First-principles data

- h-boron nitride, B_{N}-Be_{B} pair, at the measured lattice, charge +3, atom: Be with 3 N at 1.73 to 1.78 Å and 1 B at 2.00 Å, part of the defect: r2SCAN ΔSCF (remark: such values missed their lab check, which had only other elements) ΔEB(Be 1s) relative to Be_B (q = -1) 8.00 eV
- gallium mononitride (GaN), Be_{Ga}-Ge_{Ga} pair, charge 0, atom: Be with 4 N at 1.79 to 1.93 Å, part of the defect: r2SCAN ΔSCF (remark: such values missed their lab check, which had only other elements) ΔEB(Be 1s) relative to Be_Ga (q = -1) 0.52 eV